{"compound": "tin ejected from its site in the silicon lattice at a strain of +1.5%", "method": "VASP (LDA)", "threshold displacement energy [eV]": 12.4, "incident-electron energy threshold for knock-on damage [keV]": 463, "energy stored in the Frenkel pair [eV]": 6.86, "pair relaxation volume ΔV_rel [Å3]": -9.58}
{"compound": "Tl displaced from its lattice site in GaAs at +1% strain", "method": "VASP (LDA)", "threshold displacement energy [eV]": 11.3, "incident-electron energy threshold for knock-on damage [keV]": 647, "energy stored in the Frenkel pair [eV]": 5.00, "pair relaxation volume ΔV_rel [Å3]": -1.50}
{"compound": "In displaced from its lattice site in GaAs at −2% strain", "method": "VASP (LDA)", "threshold displacement energy [eV]": 12.1, "energy stored in the Frenkel pair [eV]": 4.70, "barrier height for the return path [eV]": 0.477, "pair relaxation volume ΔV_rel [Å3]": -8.56}
{"compound": "Ge displaced from its lattice site in SiC at −2.5% strain", "method": "VASP (LDA)", "threshold displacement energy [eV]": 30.4, "incident-electron energy threshold for knock-on damage [keV]": 624, "barrier height for the return path [eV]": 0.886, "pair relaxation volume ΔV_rel [Å3]": 11.9}
{"compound": "Ga displaced from its lattice site in GaAs at +1% strain", "method": "Our DFT code (PBE, frozen lattice)", "threshold displacement energy [eV]": 7.45, "incident-electron energy threshold for knock-on damage [keV]": 198, "energy stored in the Frenkel pair [eV]": 6.18, "barrier height for the return path [eV]": 1.27}
{"compound": "Sn displaced from its lattice site in InSb at +1.5% strain", "method": "VASP (LDA)", "threshold displacement energy [eV]": 6.52, "incident-electron energy threshold for knock-on damage [keV]": 278, "barrier height for the return path [eV]": 0.617, "pair relaxation volume ΔV_rel [Å3]": -15.7}
{"compound": "Cd displaced from its lattice site in GaP", "method": "PBEsol Born-Oppenheimer dynamics", "threshold displacement energy [eV]": 7.09}
{"compound": "In displaced from its lattice site in GaP at +1.5% strain", "method": "VASP (LDA)", "threshold displacement energy [eV]": 11.9, "energy stored in the Frenkel pair [eV]": 5.81, "barrier height for the return path [eV]": 0.269, "pair relaxation volume ΔV_rel [Å3]": -0.728}
{"compound": "In displaced from its lattice site in AlAs at +2% strain", "method": "VASP (LDA)", "threshold displacement energy [eV]": 10.1, "energy stored in the Frenkel pair [eV]": 5.25, "barrier height for the return path [eV]": 0.317, "pair relaxation volume ΔV_rel [Å3]": -1.86}
{"compound": "Tl displaced from its lattice site in InP at −1.6% strain", "method": "PBEsol Born-Oppenheimer dynamics", "threshold displacement energy [eV]": 8.35}
{"compound": "In displaced from its lattice site in InP at −2% strain", "method": "VASP (LDA)", "threshold displacement energy [eV]": 10.9, "energy stored in the Frenkel pair [eV]": 4.54, "barrier height for the return path [eV]": 0.604, "pair relaxation volume ΔV_rel [Å3]": -14.1}
{"compound": "In displaced from its lattice site in InAs at +0.7% strain", "method": "PBEsol Born-Oppenheimer dynamics", "threshold displacement energy [eV]": 7.18}
{"compound": "Cd displaced from its lattice site in GaAs at −2% strain", "method": "PBEsol Born-Oppenheimer dynamics", "threshold displacement energy [eV]": 6.71}
{"compound": "Zn displaced from its lattice site in InSb at −1.1% strain", "method": "VASP (LDA)", "threshold displacement energy [eV]": 3.87, "incident-electron energy threshold for knock-on damage [keV]": 105, "barrier height for the return path [eV]": 0.159, "pair relaxation volume ΔV_rel [Å3]": -19.0}
{"compound": "Tl displaced from its lattice site in InAs at −2.5% strain", "method": "Our DFT code (PBE, frozen lattice)", "threshold displacement energy [eV]": 9.73, "incident-electron energy threshold for knock-on damage [keV]": 579, "energy stored in the Frenkel pair [eV]": 6.27, "barrier height for the return path [eV]": 3.46}